## monoclinic Ga<sub>2</sub>Al<sub>3</sub>Sb<sub>2</sub>As<sub>3</sub> (Cm, no. 8), +0.5% (001) biaxial strain
PET-OMAD-S (machine-learned potential) results
lowest Γ-point phonon frequency excluding acoustic modes (imaginary reported as negative): 52.66 cm^-1

## hexagonal NbZrAs<sub>2</sub> (P6<sub>3</sub>mc, no. 186)
GGA-PBEsol results
formation energy from the elements: -0.84 eV atom⁻¹

## rutile SnO<sub>2</sub>, uniaxial [001] strain of +3.6%
LDA results
theoretical E<sub>g</sub>^dir: 0.902 eV
experimental value: unstrained SnO2 (tetragonal, P42/mnm): band gap = 3.6 eV

## trigonal Pt<sub>2</sub>Zr<sub>2</sub>Se<sub>7</sub>Te (P3m1, no. 156), uniaxial [1-100] strain of +1.5%
HSE06+D3(BJ) results
mean atomic volume: 22.2 Å³/atom